## orthorhombic Ba3Ag(PF6)8 (Amm2)
HSE06+D3 results
remark: the magnetic order is undecided
largest atom-resolved magnetic moment: 0.64 μ_B
magnetisation μ_0M: 0.01 T

## trigonal Zr15WN16 (P-3m1)
r²SCAN results
calculated energy band gap: 0.00 eV